DFT results

At the WC level, InGa3Sb2As2 (R3m) shows a density of states within about 0.2 eV of the Fermi level of 0.036 states/eV per atom. At the r²SCAN50 level, KRbLaAsSe4 (P2/m) shows a computed band gap of 3.62 eV. At the PBEsol level, BeZnGe2As4 (I-4) (sheared by +2.25% between the [100] and [001] axes) shows an energy relative to the unstrained cell of 1.929 meV/atom and a shear stress of 1.312 GPa. According to SevenNet-0 (machine-learned potential), Pt4Pd3Si (I4/mmm) has a volume of 15.1 Å³/atom.